Compound, System, Method, C-Hf separation at the saddle point (bond formed in the reaction) [Å], Sn-F separation at the saddle point (bond formed in the reaction) [Å], Interatomic Sn-C distance in the activated complex (bond cleaved by the reaction) [Å], Interatomic F-Hf distance in the activated complex (bond cleaved by the reaction) [Å], Lower bound for the TS imaginary mode (magnitude) [cm^-1]
HfF4(100), "ligand transfer F* + Sn(CH3)4 → CH3* + SnF(CH3)3, which hands CH3 to a top Hf atom (originally bonded to 6 F), 1.52 nm² cell", r2SCAN+rVV10, 2.27, 2.65, 2.76, 1.98, 65